Computed values

Q: What does harmonic transition-state theory on RPBE//rev-vdW-DF2 give for the reaction Ru(CH2CHCHCH)(PhEt)* → Ru(PhEt)* + CH2CHCHCH* on Ru(10-15) (PhEt: ethylbenzene)?
A: The log10 of the forward rate constant in s⁻¹ (200 °C) is 9.4, the log10 of the forward rate constant in s⁻¹ (300 °C) is 10.1, the log10 of the forward rate constant in s⁻¹ (400 °C) is 10.5 and the log10 of the backward rate constant in s⁻¹ (300 °C, per site at unit coverages) is 8.8.

Task: estimate the harmonic transition-state theory on RPBE//rev-vdW-DF2 result for HI_ads → H_ads + I_ads on I-precovered Mo(110), with 6.2 × 10^14 I atoms/cm² already on the surface (1.12 nm² cell) (remark: the reactant is unbound in this method, so this means little).
Answer: log10 of the forward rate constant in s⁻¹ (200 °C) 12.2, log10 of the forward rate constant in s⁻¹ (300 °C) 12.4 and log10 of the forward rate constant in s⁻¹ (400 °C) 12.5